Calculated properties

reaction Ir(acac)(CO)2* → Ir(acac)(CO)* + CO* on Ir(211) precovered with 1.6 acac per nm², 1.82 nm² cell, acac: acetylacetonate by RPBE//rev-vdW-DF2 (remark: the layer has a lower arrangement that the search missed; the layer rearranges into a higher form than its reference, and a lower one may exist; the search may have missed a lower arrangement of the layer; the top lies below the separated reactants or products) => E_TS relative to the gas-phase reactant -0.60 eV, transition-state destabilization relative to the clean surface, both energies referenced to the gas (positive = less stable) 1.39 eV
monoclinic zirconia in P21/c, monoclinic, nitrogen incorporated on the oxygen sublattice paired with calcium incorporated on the zirconium sublattice (N_{O}–Ca_{Zr}), charge +3, on the O site with 3 Zr at 2.05 to 2.16 Å, atom: Ca with 6 O at 2.15 to 2.35 Å, part of the defect by r2SCAN ΔSCF (remark: such values missed their lab check, which had only other elements) => Ca 2p core-level shift with respect to Ca_Zr in the -2 charge state 1.33 eV, initial-state contribution to the Ca 2p core-level shift relative to substitutional Ca on the Zr site in charge state -2 1.34 eV, final-state relaxation contribution to the Ca 2p BE shift (reference: Ca on the Zr sublattice at charge -2) -0.01 eV
the reaction acac* → CH3CCHC(CH3)O* + O* on Al/Cu-terminated θ-CuAl2(101), acac: acetylacetonate by optB88-vdW//rev-vdW-DF2 (remark: the same calculation in rev-vdW-DF2 missed its lab check) => energy barrier for the surface reaction from the adsorbed initial state 0.36 eV
3C-silicon carbide in F-43m, cubic, copper incorporated on the silicon sublattice (Cu_{Si}), N↑ − N↓ equivalent to 2 μB at q = -1 and 1 μB at q = -2 by HSE (remark: the spin is unsure; such values missed their lab check) => relaxation energy in charge state -1, from the equilibrium geometry of charge state -2 0.27 eV, Huang–Rhys S of the final charge state -1 after a vertical transition at the geometry of charge state -2 4.7, effective vibrational energy ħΩ of the charge -1 state along the -1/-2 configuration coordinate 47 meV, relaxation energy in charge state -2, from the equilibrium geometry of charge state -1 0.27 eV, Huang–Rhys S of the final charge state -2 after a vertical transition at the geometry of charge state -1 4.7, effective vibrational energy ħΩ of the charge -2 state along the -1/-2 configuration coordinate 48 meV
amorphous 1:3:6 indium-gallium-zinc oxide, Zn atom (bonded to 4 O; 2.40 Å from the defect) at interstitial H (charge -1; as H on metal; nearest metals Zn at 1.7 Å, Zn at 1.8 Å, Zn at 1.9 Å, Zn at 2.4 Å and Ga at 3.1 Å) by r²SCAN (remark: such values missed their lab check; a learned potential made the glass; usually not the lowest form at this charge; includes a lasting rearrangement of the glass) => zinc-67 quadrupolar coupling C_Q 18.5 MHz, η (EFG) 0.66
Ru(0001)-(2×2) with 0.25 ML of O in hcp sites, C atom (in C2H5; bonded to 2 H and C, and to 2 Ru of the surface) of reacted ZnEt2 (split into C2H5Zn (on Ru) and C2H5 (on Ru)), adsorbed at an areal density of 0.57/nm² by r2SCAN on r2SCAN+rVV10 geometries (remark: other products may be lower) => Bader charge on C in the ground state -0.25 e, q_Bader(C) with the core hole (hole charge included) -1.10 e, ΔN_Bader of the adsorbate (core-hole state minus ground state, overestimates charge transfer) 0.72
gaseous ZrCl4(NCMe), name: (acetonitrile)tetrachlorozirconium by ωB97M-V//ωB97X-D3(BJ) (remark: not checked against measurements; the ion may have a lower form) => EA_ad (rearranged anion structure) 1.42 eV
α-cristobalite SiO2(101) surface with 4.9 single silanol groups per nm², V atom (in C3H8O3V; bonded to 3 O, and to O of the surface) of the adsorbed product of the step O-VO(OiPr)2* + H2O → O-VO(OH)(OiPr)* + iPrOH (earlier: VO(OiPr)3 binds at O-H and loses OiPr as iPrOH), adsorbed at an areal density of 0.61/nm² by r2SCAN ΔSCF on r2SCAN+rVV10 geometries (remark: not checked against measurements; the product may have lower forms; less sure for a transition metal in a compound) => initial-state part of the V 2p3/2 shift (relative to V bonded to 4 O in gaseous VO(OiPr)3) 1.29 eV
amorphous In-Zn-O with In:Zn = 5:1, O atom (bonded to 3 In at 2.09 to 2.13 Å) (the lower in coupling of 2 such), sample 6, generated by quenching, no defect introduced by HSE06 on r2SCAN geometries (remark: such values missed their lab check; a learned potential made the glass) => ¹⁷O QCC (C_Q) 3.72 MHz
tetragonal tungsten disilicide in I4/mmm, tetragonal, vacancy-assisted antimony migration, occupying the Si lattice site, associated with a missing Si atom by RPBE on r2SCAN geometries (remark: the same calculation in r2SCAN missed its lab check; may not be converged with the cell's size) => diffusion activation energy at constant vacancy concentration -0.02 eV
surface-hydroxylated m-HfO2(-111) (2.3 OH_t and 2.3 OH_br per nm²), C atom (in C16H40N4Ta; bonded to N and 3 C) of reacted Ta(NtBu)(NEt2)3 (turned into C16H40N4Ta (with H from the slab, on O)), adsorbed at an areal density of 0.57/nm² by HSE06 ΔSCF on r2SCAN+rVV10 geometries (remark: not checked against measurements; other products may be lower) => core-level C 1s binding-energy shift (relative to C bonded to N and 3 C in gaseous Ta(NtBu)(NEt2)3) -0.06 eV
anatase titanium dioxide, chromium incorporated on the titanium sublattice (Cr_{Ti}), charge +1, spin 1/2, about Cs symmetry, nucleus: O with 2 Ti at 1.88 to 1.92 Å and 1 Cr at 2.07 Å, 2.07 Å from the atom with the most spin by PBEsol on HSE06 geometries => ¹⁷O Fermi contact term 0.04 MHz, ¹⁷O dipolar hyperfine coupling T (A∥ = a_iso + 2T) -4.68 MHz, ¹⁷O quadrupole coupling constant 1.50 MHz, spin-up minus spin-down electron count in the atom's Voronoi cell 0.023 electrons
hexagonal tantalum nitride in P-6m2, hexagonal, diffusion of interstitial iodine, stable configuration: substitutional I on the N sublattice plus the ejected N atom by PBEsol on rescaled r2SCAN geometries (remark: not checked against measurements; the small cell strains the interstitial, raising its energy; the small cell strains the saddle, raising its energy; a lower path may have been missed) => migration barrier for 3D diffusion without ZPE correction 6.98 eV, activation energy for three-dimensional migration including r2SCAN zero-point energy 6.97 eV
amorphous 1:1:4 indium-gallium-zinc oxide, O atom (bonded to 1 In, 1 Ga and 1 Zn; 3.00 Å from the defect) at an O vacancy (charge +2; the missing O was bonded to 1 Ga and 3 Zn; nearest metals Ga at 1.8 Å, Zn at 2.0 Å, Zn at 2.3 Å, Zn at 2.5 Å and Ga at 2.9 Å) by HSE06 on r2SCAN geometries (remark: such values missed their lab check; a learned potential made the glass) => ¹⁷O QCC (C_Q) 3.87 MHz
Si2H6 adsorbate on the Si termination of NbSi2(10-12) with an existing N(CH3)2 adlayer (3.9 N(CH3)2 nm⁻²), in-plane cell area 1.53 nm² by rev-vdW-DF2 (remark: the layer rearranges into a higher form than its reference, and a lower one may exist; an adsorbed state may be short-lived) => adsorbate net charge from Bader charge analysis -0.62 e, adsorption-induced work function change 0.27 eV, harmonic ν_max of the adsorbate 2158 1/cm
pristine Ta(110), ordered monolayer of the sulfonic acid C18H38O3S (R-SO3H → RSO3* + ½ H2, R = octadecyl), surface density 4.35 molecules per nm², 1 in each cell by rev-vdW-DF2 => N_gauche in the tails 0 per cell, average number of bonds formed with the substrate 3 per molecule, mean bond length between adsorbate O and surface Ta 2.27 angstrom